{"compound": "Mo deposition on an Mo(321) substrate by thermal ALD with sequential exposures to MoO2Cl2 and then N2H4", "system": "doses: 10 Pa for 2 s then 100 Pa for 10 s, with 5 s purges", "method": "a mean-field microkinetic model on RPBE//rev-vdW-DF2 (worse than guessing on published processes)", "remark": "this model missed its lab check; every site acts as a step edge in the model; saturation is unsure, as dense layers rebuild the surface; no growth of Mo; that may be false, as this functional puts deposition too far uphill", "net growth per cycle (GPC) of Mo at 100 °C [atoms/nm²]": 0.00, "net growth per cycle (GPC) of Mo at 200 °C [atoms/nm²]": 0.00, "net growth per cycle (GPC) of Mo at 300 °C [atoms/nm²]": 0.00, "net growth per cycle (GPC) of Mo at 400 °C [atoms/nm²]": -0.023}
{"compound": "MoOCl4/SiH3CH3 thermal ALD of Mo3Si (MoOCl4 dosed first) on Si-terminated Mo3Si(110)", "system": "doses: 10 Pa for 2 s then 100 Pa for 10 s, with 5 s purges", "method": "a mean-field microkinetic model on rev-vdW-DF2 (worse than guessing on published processes)", "remark": "this model missed its lab check; some by-products' volatility is assumed; saturation is unsure, as dense layers rebuild the surface; self-limited growth, off the film's composition, with solid C favoured; the amount may depend on the film's assumed reach", "net growth per cycle (GPC) of Mo at 400 °C [atoms/nm²]": 0.23, "net growth per cycle (GPC) of Si at 400 °C [atoms/nm²]": 0.47}
{"compound": "thermal ALD of MoSi2 on Si-terminated tetragonal MoSi2(112) from MoCl4, then SiH4", "system": "doses: 10 Pa for 2 s then 100 Pa for 10 s, with 5 s purges", "method": "a mean-field microkinetic model on optB88-vdW//rev-vdW-DF2 (worse than guessing on published processes)", "remark": "this model missed its lab check; some by-products' volatility is assumed; saturation is unsure, as dense layers rebuild the surface; self-limited growth; the amount may depend on the film's assumed reach", "net growth per cycle (GPC) of Mo at 400 °C [atoms/nm²]": 9.3, "net growth per cycle (GPC) of Si at 400 °C [atoms/nm²]": 19}